1. aqueous equilibrium [Sb(OH)3] + NO3⁻ + H2O + H⁺ ⇌ [Sb(NO3)(OH)2(H2O)2], ligand, in any protonation state: nitrate: DLPNO-CCSD(T)/CBS//B3LYP-D4 plus ωB97M-V/SMD solvation with no outer waters and a literature proton hydration energy (remark: not checked against measurements, and ωB97M-V/SMD's mean absolute error on binding constants is 8.1 log units) log10 of the equilibrium constant at 25 °C -6.6
2. bixbyite indium sesquioxide, Al_In-C_O, charge +4, C1 symmetry, local vibrational mode: the 2nd highest of 7 found about its light atoms, mainly a stretch of O-C: r2SCAN (remark: further local modes may be missing) share of the mode's kinetic energy (on the defect's C) 0.66, share of the mode's kinetic energy (on an O 1.28 Å from the defect's C) 0.32, angle of the motion from a ⟨111⟩ direction (for the defect's C) 12 degrees
3. a-InGaZnO4 (cooling rate 3 K/ps), O atom (of those within 4 Å) whose 1s level changes most at an O vacancy holding two H (charge 0): LAK ΔSCF on r²SCAN geometries (remark: not checked against measurements; a learned potential made the glass; some sites include a lasting rearrangement of the glass) core-level O 1s binding-energy shift (relative to its element's mean in the defect-free film, mean over 7 sites) -0.23 eV, core-level O 1s binding-energy shift (relative to its element's mean in the defect-free film, lowest of 7 sites) -0.68 eV, core-level O 1s binding-energy shift (relative to its element's mean in the defect-free film, highest of 7 sites) 0.22 eV, scatter (1σ) of the core-level O 1s binding-energy shift (over 7 sites) 0.34 eV
4. wurtzite Al0.75Sc0.25N with Mg on 2.08% of the cation sites and O on 2.08% of the anion sites, unstressed single-domain crystal, disorder represented by a single Al35Sc12MgN47O quasirandom cell: r2SCAN (remark: the same calculation in r2SCAN+rVV10 missed its lab check) piezoelectric constant d33 14.9 pm/V, piezoelectric constant d31 -5.6 pm/V, piezoelectric constant d15 -2.6 pm/V, piezoelectric constant d33,f of a clamped film (along c) 9.10 pm/V
5. N/Al(110) with 1.1 N atoms nm⁻² adsorbed on the originally clean surface, 0.90 nm² supercell: r²SCAN+rVV10 (remark: this method missed its lab check on level shifts) work function 4.16 eV, change in work function from the unmodified surface -0.02 eV
6. Al3Sc (scandium trialuminide) [Pm-3m], Fe on Al's site at the coherent twin boundary on (111): r2SCAN (remark: not checked against measurements) segregation energy (on the site nearest the fault plane, negative if bound) -0.080 eV, change in the fault energy per 1% of sites (estimated for a dilute random solution) -0.9 mJ/m²
7. gas-phase reaction NbF4(OiPr) → NbF4 + OiPr: r²SCAN-D4//PBE0-D3(BJ) (remark: not checked against measurements) bond dissociation enthalpy at 298 K 392.1 kJ/mol
8. gas-phase ion-pair formation e⁻ + RuCp(SiH3)(CO)2 → Ru(SiH3)(CO)2⁺ (rearranged) + Cp⁻ + e⁻: PBE0-D3(BJ)//ωB97X-D3(BJ) (remark: not checked against measurements) thermochemical threshold energy at 0 K 9.95 eV
9. AlN (wurtzite), Ca content 16.7% and Ta content 8.33% of cation sites, σ = 0, single SQS configuration, Al36Ca8Ta4N48: PBEsol (remark: the same calculation in r2SCAN+rVV10 missed its lab check) optical permittivity perpendicular to c 5.26, optical permittivity along c 5.47
10. wurtzite ZnO [P63mc], interstitial Li, in its lowest form at each charge: HSE06 (remark: not checked against measurements) lowest principal value of the elastic dipole (positive if it expands the crystal) (charge +1, Fermi level at the valence band top) 4.9 eV, middle principal value of the elastic dipole (positive if it expands the crystal) (charge +1, Fermi level at the valence band top) 5.8 eV, highest principal value of the elastic dipole (positive if it expands the crystal) (charge +1, Fermi level at the valence band top) 5.8 eV
11. polar orthorhombic (Pca21) ZrO2 with Y on 6.25% of the cation sites, Ti on 3.12% of the cation sites and compensating vacancies on 1.56% of the O sites, stress-free, one quasi-random Zr29Y2TiO63 cell, uniform polarization reversal with oxygen crossing the cation planes, through Pbcm: HSE06 on r²SCAN+rVV10 geometries (remark: not checked against measurements) switching barrier 149.8 meV per formula unit
12. amorphous 2:1:2 indium-gallium-zinc oxide, O atom (bonded to 2 In and 1 Ga; 2.54 Å from the defect) at interstitial H (charge -1; as H on metal; nearest metals Ga at 1.7 Å, In at 1.9 Å, In at 3.0 Å, Ga at 3.0 Å and In at 3.2 Å): r2SCAN (remark: not checked against measurements; a learned potential made the glass; usually not the lowest form at this charge; without the cell's charged background, about 0.2 eV higher per unit of positive charge; with the core hole its sign may differ) initial-state O 1s binding-energy shift (relative to its element's mean in the defect-free film) -0.28 eV, initial-state O 1s binding-energy shift (relative to the same atom without the defect) -0.17 eV